First-principles data

We ran r2SCAN+rVV10 on Cl8IrLi2Na (P-1, no. 2) and found that its Ir-site μ_spin magnitude (incl. SOC) is 0.46 Bohr magnetons.

We ran r2SCAN on NbPd2Pt2 (C2/m, no. 12) and found that its electric field gradient Vzz at Pt is -8.72 ×10²¹ V/m² and its ηQ(Pt) is 0.92.

When MnPd14Ag (P4/mmm) is calculated with r2SCAN+SOC, the MAE per unit volume is -0.70 MJ/m³ and the magnetocrystalline anisotropy energy is -1.1 meV per magnetic atom.

We ran r2SCAN+SOC on KPrTe2 (R-3m, no. 166) and found that its S_undoped(600 K) is -82 uV/K.